Simulation summary

monoclinic ordered GaTeBr0.5Cl0.5 in Cm, monoclinic / r²SCAN+rVV10 / tellurium 5p band centre (filled states only, valence band top at zero): -1.92 eV / bromine 4p occupation number per atom: 5.3 / bromine 4p band centre (filled states only, valence band top at zero): -2.08 eV / chlorine 3p occupation number per atom: 5.4 / chlorine 3p band centre (filled states only, valence band top at zero): -2.64 eV
monoclinic AgLuRaS3 in C2/m, monoclinic / r2SCAN / sulfur 3p band centre (filled states only, valence band top at zero): -2.56 eV
tetragonal AsCuGa2Te2 in I-4m2, tetragonal / r²SCAN+rVV10 / tellurium 5p band centre (filled states only, valence band top at zero): -3.46 eV
monoclinic CoNpRbS3 in P21/m, monoclinic / r²SCAN+rVV10 / neptunium 5f band centre (filled states only, valence band top at zero): -1.01 eV / sulfur 3p occupation number per atom: 4.7 / sulfur 3p band centre (filled states only, valence band top at zero): -3.35 eV
K2NpBr2Cl4 in I4/mmm / r²SCAN+U / bromine 4p band centre (filled states only, valence band top at zero): -1.21 eV / chlorine 3p occupation number per atom: 5.4 / chlorine 3p band centre (filled states only, valence band top at zero): -1.71 eV
tetragonal AlCuSe4Zn2 in I-42m, tetragonal / r2SCAN / selenium 4p band centre (filled states only, valence band top at zero): -3.39 eV
LaAg3Cl6 in R-3 / r²SCAN+rVV10 / chlorine 3p band centre (filled states only, valence band top at zero): -2.61 eV
monoclinic Cu2HfK2Se4 in C2/m, monoclinic / r2SCAN / selenium 4p band centre (filled states only, valence band top at zero): -3.68 eV
rhombohedral K4Pu3S8Sb in R-3m, rhombohedral / r²SCAN+rVV10 / antimony 5s band centre (filled states only, valence band top at zero): -8.22 eV / antimony 5p occupation number per atom: 2.2 / sulfur 3p occupation number per atom: 4.8 / sulfur 3p band centre (filled states only, valence band top at zero): -2.88 eV
orthorhombic NiPaS5Sn2 in Cmc21, orthorhombic / r²SCAN+rVV10 / tin 5s band centre (filled states only, valence band top at zero): -5.80 eV / tin 5p occupation number per atom: 1.6 / sulfur 3p occupation number per atom: 4.5 / sulfur 3p band centre (filled states only, valence band top at zero): -3.50 eV
monoclinic AgBr4HgTl in P21/m, monoclinic / r²SCAN+rVV10 / mercury 5d band centre (filled states only, valence band top at zero): -6.16 eV / bromine 4p occupation number per atom: 5.5 / bromine 4p band centre (filled states only, valence band top at zero): -1.88 eV
orthorhombic ordered InAs0.25P0.75 in Amm2, orthorhombic / r²SCAN+rVV10 / arsenic 4p band centre (filled states only, valence band top at zero): -2.41 eV / phosphorus 3p occupation number per atom: 3.8 / phosphorus 3p band centre (filled states only, valence band top at zero): -2.69 eV
NpH2Br6 in Pnnm / r²SCAN+rVV10 / bromine 4p band centre (filled states only, valence band top at zero): -1.89 eV
triclinic Ag2Cl8OsTl in P-1, triclinic / r²SCAN+rVV10 / osmium 5d band centre (filled states only, valence band top at zero): -4.22 eV / chlorine 3p occupation number per atom: 5.4 / chlorine 3p band centre (filled states only, valence band top at zero): -3.16 eV
CsAu2PSe4 in I222 / r²SCAN+rVV10 / selenium 4p band centre (filled states only, valence band top at zero): -2.81 eV
KCa2BiCl8 in P2/m / r²SCAN+rVV10 / chlorine 3p band centre (filled states only, valence band top at zero): -1.32 eV